{"formula": "adsorbed SiHBr3 on Si-terminated Mo3Si(110)", "xc": "rev-vdW-DF2", "remark": "this method missed its lab check; some starts fell apart, so it may be short-lived", "adsorption energy (negative values indicate binding) [eV]": -0.61, "E_form (ref. HBr(g), SiH4(g), H2(g)) [eV]": -2.90}